KIO2F2 (Pca2_1, No. 29), Ir at the I position, substituted fraction x = 1/4; PBEsol (remark: doubtful: the moment doesn't fit the electron count, so bands are partly filled on this k-mesh); net spin moment of the cell 0.667 μB; largest spin moment on one atom 0.260 μB
Ba2HoTaO6 (Fm-3m, No. 225), vanadium at the Ta position, substituted fraction x = 1/4; HSE06; net spin moment of the cell 16 μB; largest spin moment on one atom 3.946 μB